{"formula": "Sn-doped Ir Σ5 (310)[001] symmetric tilt grain boundary (fcc)", "case": "0.94 nm² per solute atom", "xc": "RPBE", "remark": "the same calculation in r2SCAN missed its lab check", "solute segregation energy to the lowest-energy site from a substitutional site in bulk Ir (negative if bound) [eV]": -1.14}
{"formula": "Si at the Ir/α-Al₂O₃ coincidence phase boundary, (111) plane of Ir against the Al-terminated (0001) plane of α-Al₂O₃", "case": "one solute per 0.77 nm² of interface, lattice-matched at 3:1 surface cells with a 30° twist, mismatch strain of -1.1% and -1.1% taken up by Al₂O₃", "xc": "r²SCAN", "remark": "not checked against measurements; an idealized interface, with no sites tried inside the Al2O3; the cell's two interfaces act on each other across the thin layer", "solute segregation energy to the lowest-energy site from a substitutional site in bulk Ir (negative if bound) [eV]": -1.55}